Simulation summary

With one-shot HSE06 on r2SCAN+rVV10 orbitals and geometries, we obtain for a freestanding Hf0.5Zr0.5O2 membrane with (100) faces and 7 cation layers, derived from the tetragonal P42/nmc polymorph (Miller indices referred to a 3.6 × 3.6 × 5.2 Å cell, alternating Hf and Zr planes, clean surface) (remark: not checked against measurements; it may have no barrier to the lower form; only metastable; the k-mesh can miss a band edge) an EA (average of both surfaces) of 2.13 eV.